bare Cu(111) surface relative to amorphous SiO2 with 4.1 OH nm⁻², initial uptake of HfI4 after the inhibitor trimethoxy(propyl)silane (100 Pa; a layer with a one-molecule gap in each cell wherever it stays), precursor pressure of 10 Pa / transition-state theory on r2SCAN+rVV10 (no better than guessing on published processes) (remark: this method missed its lab check on sticking probabilities; first steps on ideal surfaces, not a film's selectivity; one patch of a glass that a learned potential made; the reference surface relaxed to a lower form; the slab has a lower form; this approach missed its lab check on selectivity; uptake on Cu(111) may be too high) / log10(R_Cu(111)/R_SiO2) for uptake at 150 °C: 0.0 / log10(R_Cu(111)/R_SiO2) for uptake at 250 °C: 0.0 / log10(R_Cu(111)/R_SiO2) for uptake at 350 °C: 0.0